{"compound": "cinnabar-type mercuric selenide", "method": "PBE+D3(BJ)", "lowest optical phonon at the zone centre (negative if imaginary) [cm⁻¹]": 28.31}
{"compound": "SnPbSSe", "space_group": "R3m", "method": "PET-OMAD-S (machine-learned potential)", "lowest optical phonon at the zone centre (negative if imaginary) [cm⁻¹]": 39.88}
{"compound": "ScIn2GaO6", "space_group": "R3", "method": "DFT (PBEsol)", "lowest optical phonon at the zone centre (negative if imaginary) [cm⁻¹]": 141.1}
{"compound": "ordered InSe0.5S0.5", "system": "two-dimensional (2D) nanosheet", "method": "r2SCAN meta-GGA", "lowest optical phonon at the zone centre (negative if imaginary) [cm⁻¹]": 41.83}
{"compound": "hcp Y", "space_group": "P63/mmc", "system": "+1.5% uniaxial strain along [11-20], other dimensions held", "method": "DFT (PBEsol)", "lowest optical phonon at the zone centre (negative if imaginary) [cm⁻¹]": 90.78}
{"compound": "cadmium sulphide (CdS)", "space_group": "P63/mmc", "system": "under uniaxial strain of +1% in the [11-20] direction", "method": "DFT (PBEsol)", "lowest optical phonon at the zone centre (negative if imaginary) [cm⁻¹]": 55.94}
{"compound": "AlBN2", "space_group": "R3m", "system": "+2% biaxial strain in the (0001) plane", "method": "DFT (PBEsol)", "lowest optical phonon at the zone centre (negative if imaginary) [cm⁻¹]": 300.0}
{"compound": "InGa2BSb4", "space_group": "Pmm2", "method": "PET-OMat-S (machine-learned potential)", "lowest optical phonon at the zone centre (negative if imaginary) [cm⁻¹]": 38.75}
{"compound": "nickel monosilicide (NiSi)", "space_group": "Pmmn", "system": "-2.25% strain along [100], no Poisson relaxation", "method": "DFT-LDA", "lowest optical phonon at the zone centre (negative if imaginary) [cm⁻¹]": 184.9}
{"compound": "CsLaS2", "space_group": "R-3m", "system": "+3% biaxial strain in the (0001) plane, other dimensions held", "method": "DFT (PBE)", "lowest optical phonon at the zone centre (negative if imaginary) [cm⁻¹]": 49.23}
{"compound": "GdCo2GeSi", "space_group": "I4mm", "method": "MACE-MPA-0 (machine-learned potential)", "lowest optical phonon at the zone centre (negative if imaginary) [cm⁻¹]": 109.1}
{"compound": "CuAu-type In0.5Ga0.5P", "system": "+1.5% strain along [110], no Poisson relaxation", "method": "GFN1-xTB (tight binding)", "lowest optical phonon at the zone centre (negative if imaginary) [cm⁻¹]": 71.71}